| Formula | Space group | Theory | Highest zone-centre vibration of the computed cell [cm⁻¹] |
|---|---|---|---|
| cubic BrCl<sub>3</sub>Na<sub>4</sub> | No. 221 | r2SCAN+D3(BJ) | 214.5 |